| Compound | Space group | Functional | Effective mass of electrons [m_e] |
|---|---|---|---|
| ScSbO$_{4}$ | C2/c, No. 15 | r2SCAN | 0.49 |
| Ba$_{2}$CaH$_{6}$P$_{4}$O$_{16}$ | P2$_{1}$/c, No. 14 | r2SCAN | 0.50 |
| C14H21NO3Si | P-1 | r²SCAN+rVV10 | 11.00 |
| tricalcium silicate (Ca$_{3}$SiO$_{5}$) | Cm, No. 8 | r2SCAN | 0.53 |
| SrLa2PtO6 | P21/c | r2SCAN | 2.10 |
| Rb3Ho2TmO6 | C2/m | r2SCAN | 0.57 |
| Na3Cr3GeSe8 | R-3m | r2SCAN | 0.47 |
| Fe$_{6}$Ba$_{7}$S$_{14}$ | C2/c, No. 15 | r²SCAN+rVV10 | 25.00 |
| V$_{3}$Rb$_{2}$F$_{8}$ | C2/m, No. 12 | r²SCAN+U | 0.61 |
| AmZrO3 | Pnma | r2SCAN | 0.86 |
| octasulfur monoxide (S$_{8}$O) | Pca2$_{1}$, No. 29 | r²SCAN+rVV10 | 1.80 |
| Zn$_{3}$P$_{2}$S$_{8}$ | P$\bar{3}$m1, No. 164 | r2SCAN | 1.00 |
| Cs2TmLuO4 | P-3m1 | r2SCAN | 0.46 |
| ReNaKCl$_{6}$ | P$\bar{3}$1c, No. 163 | r²SCAN+rVV10 | 16.00 |
| Zn$_{2}$Sr$_{3}$Li$_{2}$P$_{4}$ | P$\bar{3}$m1, No. 164 | r2SCAN | 0.20 |
| C$_{8}$H$_{12}$FN$_{7}$O$_{3}$ | P$\bar{1}$, No. 2 | r²SCAN+rVV10 | 15.00 |
| RbNi2Se3 | R-3m | r2SCAN | 0.40 |
| SmPr$_{2}$Rb$_{3}$Se$_{6}$ | C2/m, No. 12 | r²SCAN+rVV10 | 0.53 |
| PuHgFrSe$_{3}$ | Cmcm, No. 63 | r²SCAN+rVV10 | 4.90 |
| AlCsTe$_{2}$ | C2/c, No. 15 | r²SCAN+rVV10 | 0.72 |
| HfGeS$_{4}$ | Cmc2$_{1}$, No. 36 | r²SCAN+rVV10 | 0.68 |
| Rb$_{5}$PTe | P4/mmm, No. 123 | r²SCAN+rVV10 | 0.23 |
| Rb4RhO5 | I4 | r2SCAN | 26.00 |
| Tl2Y2PaS6 | C2/m | r²SCAN+rVV10 | 2.60 |
| nickel trichloride (NiCl$_{3}$) | P312, No. 149 | r²SCAN+U+rVV10 | 9.30 |
| LaSrSi$_{4}$N$_{7}$ | P6$_{3}$mc, No. 186 | r2SCAN | 0.45 |
| Tl4AtBr3 | Cmmm | r²SCAN+rVV10 | 0.34 |
| Y$_{2}$Tl$_{3}$SbS$_{6}$ | C2/m, No. 12 | r²SCAN+rVV10 | 0.26 |
| ZnAg$_{2}$F$_{6}$ | P2$_{1}$/c, No. 14 | r2SCAN | 13.00 |
| RuMgAgF$_{6}$ | P$\bar{3}$1c, No. 163 | r2SCAN | 30.00 |
| AmFr$_{2}$Br$_{4}$ | I4/mmm, No. 139 | r²SCAN+rVV10 | 0.32 |
| PbHCl3 | P-1 | r²SCAN+rVV10 | 1.30 |